unmodified copper (111), ordered monolayer of the phosphonic acid C12H27O3P (R-PO(OH)2 → RPO3* + H2, R = dodecyl), 5.21 × 10¹⁴ molecules/cm², 2 per cell; BEEF-vdW on rev-vdW-DF2 geometries (remark: this kind of calculation missed its lab check; such changes were mostly too negative; includes a rearrangement of the surface; without spin, though the layer may be magnetic); coating-induced work function change: -0.38 eV
bare (001)-oriented monoclinic WO3 surface, ordered monolayer of the thiol C12H26S (R-SH → RS* + H*, R = dodecyl, H* on a surface anion), 3.69 × 10¹⁴ molecules/cm², 2 per cell; optB88-vdW on rev-vdW-DF2 geometries (remark: this kind of calculation missed its lab check; such changes were mostly too negative; protons moved, so the layer isn't quite the equation's product); work function shift relative to the uncoated surface, from the vacuum potential step in the absence of band bending: -1.84 eV
unmodified molybdenum (110), ordered monolayer of the phosphonic acid C2H7O3P (R-PO(OH)2 → RPO3H* + ½ H2, R = ethyl), 3.58 × 10¹⁴ molecules/cm², 1 per cell; r²SCAN+rVV10 on rev-vdW-DF2 geometries (remark: this kind of calculation missed its lab check; such changes were mostly too negative); coating-induced work function change: -2.22 eV
α-quartz SiO2(0001) with 9.7 geminal silanols per nm², ordered monolayer of the aminosilane C22H49NSi (O-H* + R-SiMe2(NMe2) → O-SiMe2R* + HNMe2, R = octadecyl), 1.95 molecules per nm², 2 per cell; r²SCAN+rVV10 on rev-vdW-DF2 geometries (remark: this kind of calculation missed its lab check; such changes were mostly too negative); work function shift relative to the uncoated surface, from the vacuum potential step in the absence of band bending: -0.90 eV
bare (001)-oriented monoclinic HfO2 surface, ordered monolayer of the amine C8H19N (R-NH2 → RNH2*, R = octyl), 3.79 × 10¹⁴ molecules/cm², 1 per cell; rev-vdW-DF2 (remark: this kind of calculation missed its lab check; such changes were mostly too negative); work function shift relative to the uncoated surface, from the vacuum potential step in the absence of band bending: -2.50 eV
unmodified tantalum (110), ordered monolayer of the thiol C10H5F17S (R-SH → RS* + ½ H2, R = 1H,1H,2H,2H-perfluorodecyl), 3.26 × 10¹⁴ molecules/cm², 1 per cell; optB88-vdW on rev-vdW-DF2 geometries (remark: this kind of calculation missed its lab check; such changes were mostly too negative; noisy by about 0.05 eV); coating-induced work function change: -0.09 eV
β-Si3N4(0001) with surface densities of 6.0 nm⁻² for OH and 6.0 nm⁻² for NH, ordered monolayer of the aminosilane C14H16F17NSi (O-H* + R-SiMe2(NMe2) → O-SiMe2R* + HNMe2, R = 1H,1H,2H,2H-perfluorodecyl), 2 × 10¹⁴ molecules/cm², 1 per cell; BEEF-vdW on rev-vdW-DF2 geometries (remark: this kind of calculation missed its lab check; such changes were mostly too negative); work function shift relative to the uncoated surface, from the vacuum potential step in the absence of band bending: -0.12 eV
unmodified cobalt (0001), ordered monolayer of the amine C18H39N (R-NH2 → RNH2*, R = octadecyl), 3.81 × 10¹⁴ molecules/cm², 1 per cell; rev-vdW-DF2 (remark: this kind of calculation missed its lab check; such changes were mostly too negative); coating-induced work function change: -2.58 eV
clean (111) facet of Cu2O, ordered monolayer of the amine C12H27N (R-NH2 → RNH2*, R = dodecyl), 4.84 × 10¹⁴ molecules/cm², 3 per cell; BEEF-vdW on rev-vdW-DF2 geometries (remark: this kind of calculation missed its lab check; such changes were mostly too negative; a non-stoichiometric surface may be more stable; not every molecule is bonded to the surface; includes a rearrangement of the surface); work function shift relative to the uncoated surface, from the vacuum potential step in the absence of band bending: -2.35 eV
(111)-oriented silicon passivated with one hydrogen atom on each topmost atom, ordered monolayer of the alkyne C20H38 (Si-H* + R-C≡CH → Si-CH=CHR*, R = octadecyl), 5.21 × 10¹⁴ molecules/cm², 2 per cell; optB88-vdW on rev-vdW-DF2 geometries (remark: this kind of calculation missed its lab check; such changes were mostly too negative); work function shift relative to the uncoated surface, from the vacuum potential step in the absence of band bending: -1.14 eV
bare (0001) surface of α-Al2O3, ordered monolayer of the sulfonic acid C10H5F17O3S (R-SO3H → RSO3* + H*, R = 1H,1H,2H,2H-perfluorodecyl, H* on a surface anion), 3.41 × 10¹⁴ molecules/cm², 2 per cell; rev-vdW-DF2 (remark: this kind of calculation missed its lab check; such changes were mostly too negative); work function shift relative to the uncoated surface, from the vacuum potential step in the absence of band bending: 0.93 eV
clean (100) facet of TiN, ordered monolayer of the phosphonic acid C12H27O3P (R-PO(OH)2 → RPO3H* + ½ H2, R = dodecyl), 3.2 × 10¹⁴ molecules/cm², 2 per cell; BEEF-vdW on rev-vdW-DF2 geometries (remark: this kind of calculation missed its lab check; such changes were mostly too negative); coating-induced work function change: 0.44 eV
bare wurtzite ZnO(10-10), ordered monolayer of the phosphonic acid C18H39O3P (R-PO(OH)2 → RPO3H* + H*, R = octadecyl, H* on a surface anion), 2.39 molecules per nm², 2 per cell; rev-vdW-DF2 (remark: this kind of calculation missed its lab check; such changes were mostly too negative; protons moved, so the layer isn't quite the equation's product); work function shift relative to the uncoated surface, from the vacuum potential step in the absence of band bending: -0.36 eV
unmodified platinum (111), ordered monolayer of the thiol C12H26S (R-SH → RS* + ½ H2, R = dodecyl), 4.28 × 10¹⁴ molecules/cm², 2 per cell; rev-vdW-DF2 (remark: this kind of calculation missed its lab check; such changes were mostly too negative); coating-induced work function change: -2.20 eV
unmodified silver (111), ordered monolayer of the carboxylic acid C13H26O2 (R-COOH → RCOO* + ½ H2, R = dodecyl), 3.97 × 10¹⁴ molecules/cm², 2 per cell; rev-vdW-DF2 (remark: this kind of calculation missed its lab check; such changes were mostly too negative); coating-induced work function change: -0.42 eV
bare Ru(0001), ordered monolayer of the phosphonic acid C4H11O3P (R-PO(OH)2 → RPO3H* + ½ H2, R = butyl), 4.54 molecules per nm², 2 per cell; optB88-vdW on rev-vdW-DF2 geometries (remark: this kind of calculation missed its lab check; such changes were mostly too negative; noisy by about 0.05 eV); coating-induced work function change: -2.68 eV
bare anatase TiO2(101), ordered monolayer of the carboxylic acid C13H10O2 (R-COOH → RCOO* + H*, R = biphenyl-4-yl, H* on a surface anion), 3.45 molecules per nm², 2 per cell; r²SCAN+rVV10 on rev-vdW-DF2 geometries (remark: this kind of calculation missed its lab check; such changes were mostly too negative; protons moved, so the layer isn't quite the equation's product); work function shift relative to the uncoated surface, from the vacuum potential step in the absence of band bending: -1.81 eV
bare (-111)-oriented monoclinic ZrO2 surface, ordered monolayer of the alcohol C18H38O (R-OH → RO* + H*, R = octadecyl, H* on a surface anion), 4.51 × 10¹⁴ molecules/cm², 2 per cell; optB88-vdW on rev-vdW-DF2 geometries (remark: this kind of calculation missed its lab check; such changes were mostly too negative; protons moved, so the layer isn't quite the equation's product); work function shift relative to the uncoated surface, from the vacuum potential step in the absence of band bending: -1.25 eV
unmodified gold (111), ordered monolayer of the phosphonic acid C6H7O3P (R-PO(OH)2 → RPO3H* + ½ H2, R = phenyl), 3.92 × 10¹⁴ molecules/cm², 2 per cell; optB88-vdW on rev-vdW-DF2 geometries (remark: this kind of calculation missed its lab check; such changes were mostly too negative; noisy by about 0.05 eV; without the herringbone reconstruction); coating-induced work function change: -1.13 eV
bare rutile SnO2(110), ordered monolayer of the thiol C18H38S (R-SH → RS* + H*, R = octadecyl, H* on a surface anion), 4.66 × 10¹⁴ molecules/cm², 2 per cell; BEEF-vdW on rev-vdW-DF2 geometries (remark: this kind of calculation missed its lab check; sensitive to the slab's thickness; such changes were mostly too negative; the slab's gap closes, so charge may pass between its sides); work function shift relative to the uncoated surface, from the vacuum potential step in the absence of band bending: -2.30 eV